Calculated properties

Fe3Al (I4/mmm), spins ferromagnetic by DFT (r2SCAN) => mean density of states in a window of roughly ±0.2 eV centred on E_F 0.766 states/eV per atom, spin polarization near E_F -50.15 %, maximum spin magnetic moment on a single atom 2.553 μ_B; vs experimental value: Fe3Al (D03, Fm-3m): ordered moment 2.14 μB (for Fe, the other Fe site, not Fe1)
orthorhombic VPdAu (Pmmm, orthorhombic), +2% uniaxial strain along [001], other dimensions held by DFT (PBEsol) => mean density of states in a window of roughly ±0.2 eV centred on E_F 0.784 states/eV per atom, ΔE vs. the undeformed cell 5.837 meV/atom, tension-positive uniaxial stress 6.130 GPa